DFT results

Q: What does MACE-MPA-0 (machine-learned potential) give for TiNiSi4 (space group Amm2)?
A: The lowest optical phonon frequency at Γ (imaginary shown as negative) is 47.84 cm-1.

Q: What does PBEsol give for V2MoRu (space group #225)?
A: The lowest optical phonon frequency at Γ (imaginary shown as negative) is 200.9 cm-1.

Q: What does GFN1-xTB (tight binding) give for Si2GeSn (space group #115) (-1.2% biaxial strain parallel to (001))?
A: The lowest optical phonon frequency at Γ (imaginary shown as negative) is 36.30 cm-1.

Q: What does PBEsol give for Li2AgSn (space group #225)?
A: The lowest optical phonon frequency at Γ (imaginary shown as negative) is 82.45 cm-1.

Q: What does PBE give for wurtzite GaP (space group #186)?
A: The lowest optical phonon frequency at Γ (imaginary shown as negative) is 74.66 cm-1.

Task: estimate the PBE result for Hg3SSe2 (space group #119).
Answer: lowest optical phonon frequency at Γ (imaginary shown as negative) 20.83 cm-1

Q: What does MACE-MPA-0 (machine-learned potential) give for Ru2CoPtSi8 (space group P4mm)?
A: The lowest optical phonon frequency at Γ (imaginary shown as negative) is 67.62 cm-1.

Q: What does PET-OMat-S (machine-learned potential) give for Ti2RuFeO6 (space group #146) (remark: doubtful: it relaxed to a cell whose proportions differ from the given one's by over 8%)?
A: The lowest optical phonon frequency at Γ (imaginary shown as negative) is 87.41 cm-1.

Q: What does r2SCAN give for ThZn2 (space group #191) (applied [1-100]–[11-20] shear of +1.2%)?
A: The lowest optical phonon frequency at Γ (imaginary shown as negative) is 111.4 cm-1.

Task: estimate the PBEsol result for SnO2 (space group #154).
Answer: lowest optical phonon frequency at Γ (imaginary shown as negative) 96.21 cm-1

Task: estimate the CHGNet 0.3.0 (machine-learned potential) result for GaAlAsSb (space group #156) (at a pressure of 1 GPa).
Answer: lowest optical phonon frequency at Γ (imaginary shown as negative) 37.65 cm-1

Q: What does PBEsol give for orthorhombic InS (space group Pnnm) (at 2 GPa)?
A: The lowest optical phonon frequency at Γ (imaginary shown as negative) is 39.62 cm-1, the ε∞ (isotropic average) is 11.93 and the directionally averaged long-wavelength refractive index is 3.453.

Q: What does PBE give for TiSiC2 (space group #156) (cell parameters taken from HfSiC2)?
A: The lowest optical phonon frequency at Γ (imaginary shown as negative) is 106.5 cm-1.

Task: estimate the PET-OMAD-S (machine-learned potential) result for In2AlAs3 (space group #119) (cell parameters taken from In2AlP3).
Answer: lowest optical phonon frequency at Γ (imaginary shown as negative) 30.61 cm-1

Task: estimate the LDA result for 1T-HfSe2 (space group P-3m1) (-1.5% biaxial strain in the (0001) plane).
Answer: lowest optical phonon frequency at Γ (imaginary shown as negative) 99.14 cm-1

Q: What does PBE give for NaGa4 (space group I4/mmm) (-3.6% biaxial strain in the (001) plane, other dimensions held)?
A: The lowest optical phonon frequency at Γ (imaginary shown as negative) is 71.82 cm-1.